Simulation summary

Crystal, Space group, Case, Method, Result
Lu2O2Se, P63/mmc, "(11-20) facet, film thickness 5.6 Å", DFT (PBEsol), IP 4.96 eV
NaH2S2O4, C2, -, DFT-LDA, calculated maximum gap around the Fermi energy 3.770 eV; calculated HOMO-LUMO energy gap ΔE_HL 3.770 eV